When tetragonal ScAsTe (P4/nmm) is calculated with M06-SX, the D(E) averaged from about 0.4 eV below to about 0.4 eV above EF is 0.212 states/eV per atom. We ran AM05 on Pt6Cu2Zn (Fmmm) (remark: doubtful: it includes the strain energy of another functional's geometry) and found that its formation energy per atom is -0.19 eV/atom. We ran r²SCAN on Rb4Fe2S5 (P-1) (remark: not the ground state; doubtful: the cell isn't fully relaxed) and found that its D(E) averaged from about 0.4 eV below to about 0.4 eV above EF is 0.344 states/eV per atom, its spin polarization near the Fermi level is 38.64 % and its largest local magnetic moment (spin contribution) is 3.581 μB. We ran HSE on rhombohedral HfTi₃C₂N₂ (112̄0) (R3m) (4.6 Å thick layer) and found that its calculated bandgap is 0.00 eV. We ran GGA-PBEsol on tetragonal Ru₂PtCuAl₂ (110) (P4/mmm) (6.4 Å thick layer) and found that its E_surf is 2.08 J/m2. When O-site P (5-fold site) in cubic Mg₆ZrO₈ (Fm3̄m) (substitution level 1/32) is calculated with r2SCAN+D3(BJ), the total spin magnetic moment of the cell is 1 μB and the largest local magnetic moment (spin contribution) is 0.509 μB. When Pb-site Hf in orthorhombic PbO₂ (Pnma) (substitution level 1/8) is calculated with GGA-PBEsol, the energy of substitution is -7.68 eV. When tetragonal CaZn₃In₄N₄ (I4mm) is calculated with r²SCAN (remark: doubtful: the cell and its end members may not have kept one structure), the E_mix (ref. CaInN and ZnInN, both P4/nmm) is 123.3 meV per atom.